In₂SeSi(1 0 2) slab in I-42d | r2SCAN | surface energy γ: 0.61 J/m²
AgHg₂InTe₄ in I-42m | r²SCAN+rVV10 | B_0: 44 GPa
H₇Na₅O₁₈Se₄ in P-1, neutral oxygen-site vacancy (V_O), O-rich | r2SCAN | formation enthalpy: 0.65 eV
Y4BeS2 in Cmcm | r2SCAN (remark: the magnetic order is undecided) | maximum magnetic moment on an individual atom: 0.06 Bohr magnetons | saturation magnetisation μ_0M_s: 0.05 T | magnitude of the spin polarisation of the Fermi-level density of states: 1 %
Cu2SnSeS2 in Cmc21 | HSE06 | average volume per atom: 21.4 Å³/atom
Mn3Fe in Pmmm | r2SCAN | surface energy γ of the lowest-energy face in its most stable termination: 1.76 J/m² | WF of the most easily formed facet in its most stable termination: 4.45 eV
S₁₀Ta₄Ti in R3m | r²SCAN+rVV10 | crystal density: 6.17 g/cm^3 | E_hull (compound itself excluded from the hull): 36 meV atom⁻¹ | cohesive energy: 5.84 eV atom⁻¹ | density of states at the Fermi level: 0.55 per eV per atom
AlBr₄Sb₂Se₂ in P-1 | HSE06 | calculated bandgap energy: 1.58 eV